Calculated properties

[r2SCAN] GaTaO₄ in Cmmm: stiffness matrix element C11 = 594 GPa, stiffness matrix element C12 = 36.2 GPa, stiffness matrix element C13 = 116 GPa, stiffness matrix element C22 = 298 GPa, stiffness matrix element C23 = 172 GPa, stiffness matrix element C33 = 537 GPa